With r2SCAN meta-GGA, we obtain for orthorhombic GaPdBa (101) (Pnma, No. 62) an adsorption energy of CH3 by r2SCAN of 0.31 eV.
With r2SCAN+rVV10, we obtain for rhombohedral thallic sulfide (R-3m, No. 166) a density of 7.22 g/cm³, an energy above competing phases of 125 meV/atom and a cohesive energy of 2.93 eV/atom.
Calculations on tetragonal AlInCu<sub>2</sub>Se<sub>4</sub> (I-4, No. 82) with r2SCAN meta-GGA yield a shear modulus of 27 GPa and a Young's modulus of 71 GPa.
With HSE06 hybrid DFT, we obtain for rhombohedral MgCaS<sub>2</sub> (R-3m, No. 166) a calculated band gap of 3.8 eV.